Calculations on Ba6ZrO8 (Fm-3m, no. 225) with B3PW91 yield a computed minimum direct energy gap of 4.462 eV.
Calculations on Na2InGaTe4 (Amm2, no. 38) with WC (remark: doubtful) yield a directionally averaged hole effective mass (harmonic mean) of 1.008 mₑ.
With PBEsol, we obtain for NpPt2Ge2 (I4/mmm) (remark: not the ground state) an electronic density of states near the Fermi level (within about 0.2 eV) of 1.866 states/eV per atom, a spin polarisation in the vicinity of the Fermi level of 53.60 %, an elastic constant C11 of 162.6 GPa, an elastic constant C12 of 85.95 GPa, an elastic constant C13 of 149.1 GPa and an elastic constant C33 of 232.7 GPa.
Calculations on Nb2Ir3 (I4/mmm, no. 139) with PBEsol+DMFT yield a max. long-lived d moment (PM state) of 0.073 Bohr magnetons, a maximum instantaneous local moment of a d shell of 1.685 Bohr magnetons and a quasiparticle mass enhancement of 1.043.
Calculations on Hf4Zr2GaBi2 (Amm2, no. 38) with r²SCAN yield a formation energy of -0.43 eV/atom.
With r²SCAN, we obtain for U2Nb (P6/mmm, no. 191) a ρ of 16.56 g/cc, a ⟨d_NN⟩ of 2.801 Å, a cell length a of 4.821 Å, a cell parameter along the c axis of 2.836 Å and a mean distance between the niobium site and the 14 closest atoms of 3.082 Å.
With SevenNet-l3i5 (machine-learned potential), we obtain for BaAg2Ga3 (P6/mmm, no. 191) a V/N of 22.5 Å³/atom.
Calculations on BaBi2 (Cmcm, no. 63) with PBEsol yield a V/N of 35.3 Å³/atom.
With TM, we obtain for ZrSeTe (Cm, no. 8) an electronic density of states near the Fermi level (within about 0.4 eV) of 0.202 states/eV per atom.
With SevenNet-0 (machine-learned potential), we obtain for LiLaTi2O6 (Amm2, no. 38) a V/N of 12.0 Å³/atom.
Calculations on C14H16N2O6 (P-1, no. 2) (P = 8 GPa) with r2SCAN+D3(BJ) yield a cell length a of 3.672 Å, a length of lattice vector b of 8.130 Å, a cell parameter along the c axis of 8.728 Å, a ρ of 1.997 g/cc, a ⟨d_NN⟩ of 1.166 Å and a smallest first-neighbour distance of hydrogen of 1.003 Å.
With r²SCAN, we obtain for LuGaB2O6 (R-3) (-1.5% biaxial strain in the (0001) plane) a cell length a of 4.668 Å, a cell parameter along the c axis of 15.53 Å, a ρ of 6.158 g/cc, a ⟨d_NN⟩ of 1.519 Å, a smallest first-neighbour distance of oxygen of 1.373 Å and a longest O–neighbour distance in the first coordination sphere of 1.373 Å.
With r²SCAN, we obtain for Zr3In2S6 (C2/m, no. 12) a V/N of 23.9 Å³/atom.
Calculations on AuAl (P21/m) (+1.5% uniaxial strain along [001]) with r²SCAN yield a cell length a of 6.355 Å, a length of lattice vector b of 3.310 Å, a cell parameter along the c axis of 6.537 Å, a ρ of 10.83 g/cc, a ⟨d_NN⟩ of 2.601 Å and a smallest first-neighbour distance of gold of 2.591 Å. In experiments on unstrained AuAl (monoclinic B31, P21/m), the density is 10.7 g/cm³.
Calculations on Li2CdSiSe2Te2 (Fmm2, no. 42) with PBEsol (remark: doubtful) yield a mean electronic dielectric constant ε_∞ of 6.771 and a long-wavelength index of refraction (isotropic average) of 2.602.
Calculations on IrRhNi2Al4 (R-3m) with LDA yield a V/N of 12.3 Å³/atom.